compound, symmetry, case, method, result
AlB2-type YB2, -, "K_Y, 1 in 8", r²SCAN, density of states N(E) averaged over approximately E_F ± 0.4 eV 0.313 states/eV per atom
Ba3FeSn2O9, P-3m1, "Y substituting for Ba (site 2 of 2), 1 in 9", r²SCAN, density of states N(E) averaged over approximately E_F ± 0.4 eV 0.056 states/eV per atom; spin polarisation of the electronic states near the Fermi level 96.16 %; total spin moment per cell 13 μ_B; maximum spin magnetic moment on a single atom 3.900 μ_B
AuCuSn2, P-1, -, N12, density of states N(E) averaged over approximately E_F ± 0.4 eV 0.348 states/eV per atom
CrPt7, Fm-3m, "Mn substituting for Cr, 1 in 4", GGA-PBEsol, density of states N(E) averaged over approximately E_F ± 0.4 eV 1.265 states/eV per atom; spin polarisation of the electronic states near the Fermi level 21.49 %; total spin moment per cell 15.73 μ_B; maximum spin magnetic moment on a single atom 3.930 μ_B